Crystal & Space group & System & Theory & Remark & Result \\
\hline
H/Si(001)-(2×1) surface subjected to −3.0% in-plane biaxial strain & - & neutral Sn atom on Si's site, in-plane supercell area of 2.22 nm² & r2SCAN+rVV10 & - & mean length of the Sn atom's bonds to the host (in the sixth atomic layer) 2.50 Å; mean length of the Sn atom's bonds to the host (in the ninth atomic layer) 2.50 Å \\
phenol adsorbed on a free monolayer of MoS2 & - & coverage 0.72 per nm², intact & r2SCAN+rVV10 & not checked against measurements & binding energy to the surface (negative if bound) -0.58 eV \\
In$_{3}$Te$_{4}$ & R-3m, no. 166 & structure optimized with r2SCAN & r2SCAN + Boltzmann transport with a constant mean free path & not checked against measurements; without dispersion, so weakly bound layers or chains may lie too far apart & transverse orbital magnetoresistance Δρ/ρ at Bλ = 100 T nm (averaged over three axes) 0.92 %; transverse orbital magnetoresistance Δρ/ρ at Bλ = 1000 T nm (averaged over three axes) 58 %; longitudinal orbital MR (three-axis average, field × mean free path = 100 T nm) 0.14 %; longitudinal orbital MR (three-axis average, field × mean free path = 1000 T nm) 5.4 % \\
amorphous-phase Ga$_{2}$O$_{3}$ & - & Ga atom (with a share of the trapped electrons; neighbours O at 1.91, 1.93 and 2.07 Å; nearest metal Ga at 2.58 Å; 1.48 Å from the defect) at an O vacancy (charge 0; the missing O was bonded to 3 Ga; nearest metals Ga at 1.5 Å, Ga at 1.7 Å, Ga at 2.2 Å, Ga at 3.3 Å and Ga at 3.5 Å) & r2SCAN & a learned potential made the glass & change in s-orbital occupation in the atomic sphere relative to the same atom in the defect-free structure 0.12 \\
gaseous Si(SiH3)F3 & - & name: trifluoro(silyl)silane & B2GP-PLYP-D3(BJ)//ωB97X-D3(BJ) & - & vertical ionization energy 11.79 eV; ionization energy (adiabatic) 10.47 eV \\
amorphous SiO2 with 4.1 OH per nm² & - & reaction [C6H4N3]* + Mo(CO)6 → [C6H4N3]Mo(CO)5* + CO at a full inhibitor layer of benzotriazole (bound by benzotriazole + OH* → C6H4N3* + H2O; 2.1 per nm²), 1.45 nm² cell, gas at 10 Pa & transition-state theory on rev-vdW-DF2//r2SCAN+rVV10 & not checked against measurements; an unconfirmed saddle; one patch of a glass that a learned potential made; the slab has a lower form; with estimated vibrations & log10(net TOF / s⁻¹) at 150 °C, without competing reactions -12.9; log10(net TOF / s⁻¹) at 250 °C, without competing reactions -10.5; log10(net TOF / s⁻¹) at 350 °C, without competing reactions -8.8 \\
amorphous multicomponent oxide with In, Ga and Zn cations in a mole ratio of 3:1:2 & - & O atom (bonded to 3 In; 3.57 Å from the defect) at an O vacancy holding one H (charge -1; as H on metal; the missing O was bonded to 2 In and 1 Ga; nearest metals In at 2.0 Å, In at 2.3 Å, Ga at 2.4 Å, Ga at 3.0 Å and Zn at 3.5 Å) & LAK on r2SCAN geometries & such values missed their lab check; a learned potential made the glass; metals trap two of the electrons, and in HSE06 such forms are almost never as stable as charge +1 & nuclear quadrupole coupling constant C_Q of ¹⁷O 5.31 MHz \\
SiI$_{2}$_ads → SiI_ads + I_ads on silicon-terminated tetragonal WSi$_{2}$(112) & - & - & harmonic transition-state theory on optB88-vdW//rev-vdW-DF2 & the same calculation in rev-vdW-DF2 missed its lab check on barriers; a pose with a barely broken bond is lower; the saddle is mainly another motion than the bond's breaking & decadic logarithm of the forward rate coefficient in s⁻¹ at 200 °C 11.5; decadic logarithm of the forward rate coefficient in s⁻¹ at 300 °C 11.6; decadic logarithm of the forward rate coefficient in s⁻¹ at 400 °C 11.7 \\
rhombohedral BaTiO3 & R3m & interstitial Cu & DD-RSH-CAM & a lower state may be missing; this method missed its lab check on levels & spectral width of the emission at T = 300 K (h⁺ capture, initial q = +1) 0.80 eV \\
amorphous HfO$_{2}$ with 6.7 OH/nm² & - & reaction O-H* + Hf(OtBu)4 → O-Hf(OtBu)3* + tBuOH (Hf(OtBu)4 = tetrakis(tert-butoxo)hafnium) at a full inhibitor layer of butylphosphonic acid (bound by BuPO3H2 + OH* → PC4H10O3* + H2O; 3.3 per nm²), 1.19 nm² surface unit cell, gas-phase pressure of 10 Pa & transition-state theory on HSE06-D3(BJ)//r2SCAN+rVV10 & not checked against measurements; crowded by its periodic images; from a constrained structure, not a true saddle; one patch of a glass that a learned potential made; other bonds change too; the final products' energy is unknown; with estimated vibrations & log10(net TOF / s⁻¹) at 150 °C, without competing reactions -83.9; log10(net TOF / s⁻¹) at 250 °C, without competing reactions -69.4; log10(net TOF / s⁻¹) at 350 °C, without competing reactions -59.6 \\
ferroelectric o-phase (Pca21) Hf$_{0.5}$Zr$_{0.5}$O$_{2}$ (001) layer between two grounded W (110) contacts & - & 8-cation-layer monodomain film, cation-ordered, sharp interfaces, bcc W electrodes strained to the film lattice, 1/2 excess O per terminal cation at the top interface, P referenced to cubic fluorite and directed away from the top electrode & r2SCAN+rVV10 & not checked against measurements; includes any change in the interface's reconstruction & excess-oxygen formation energy at the initially stoichiometric interface (uncorrected, chemical potential set by O$_{2}$ at 0 K) -4.18 eV per O added \\
incorporated water (one molecule, as H2O or two hydroxyls) in amorphous In-Ga-Zn-O with [In]:[Ga]:[Zn] = 3:2:1 & - & Fermi level at the conduction band minimum, against water vapour & HSE06 & a learned potential made the glass; not checked against measurements, and a related check on crystals missed; without dispersion & standard deviation over sites beside voids of the formation energy (charge 0, as two hydroxyls) 0.41 eV; standard deviation over sites beside voids of the formation energy (charge 0, as a whole molecule) 0.25 eV \\
amorphous Si3N4 with 4.3 NH2 and 4.3 NH per nm², carrying the product of N-H* + Ru(C6H6)(chd) → N-Ru(C6H6)(chd·H)* & - & reaction Ru(C6H6)(chd·H)* + H2 → Ru(chd·H)(H2)* + C6H6 (with the co-reactant's H-H bond parted), 1.16 nm² surface unit cell, gas-phase pressure of 10 Pa & transition-state theory on rev-vdW-DF2//r2SCAN+rVV10 & not checked against measurements; a lower path may exist; its edge-sharing tetrahedra may be unusually reactive; one patch of a glass that a learned potential made; the precursor's own reaction is doubtful; the slab has a lower form & Arrhenius activation energy of the reaction from the adsorbed state at 250 °C 0.51 eV; log10 of the rate constant from the adsorbed state in s⁻¹ at 250 °C 6.4; log10 of the reverse rate constant in s⁻¹ at 250 °C 6.1; lg of the reactive collision probability at the surface at 250 °C -6.2 \\
an isolated pair of neutral Mn and Au atoms & - & lowest electronic state found, spin-unrestricted & scalar-relativistic ωB97M-V & unlike r2SCAN's & twice the total spin projection (2S_z) at 0.5 Å 0.00; twice the total spin projection (2S_z) at 1.3 Å 2 \\
amorphous InGaZnO4 of low density (5.53 g/cm³) & - & In atom (neighbours O at 2.05, 2.08, 2.11, 2.16 and 2.22 Å; nearest metal Ga at 3.00 Å; 5.55 Å from the defect) at an O vacancy (charge +1; the missing O was bonded to 2 In and 1 Ga; nearest metals In at 2.0 Å, In at 2.2 Å, Ga at 2.8 Å, Zn at 3.8 Å and Zn at 4.0 Å) & LAK on r2SCAN geometries & not checked against measurements; a learned potential made the glass; the isotropic part lacks core polarization; this form is never the stable one in HSE06 & isotropic part of the ¹¹⁵In hyperfine tensor 17.9 MHz; smallest-magnitude principal value of the ¹¹⁵In hyperfine tensor 16.4 MHz; principal hyperfine parameter A$_{ii}$ of ¹¹⁵In (second largest in magnitude) 16.7 MHz; ¹¹⁵In hyperfine coupling tensor principal component (largest in magnitude) 20.6 MHz \\
gaseous FeS2 & - & name: iron disulfide & ωB97M-V without VV10//ωB97X-D3(BJ) & a ground state's spin is unsure; spin-contaminated & total dipole moment 0.01 D \\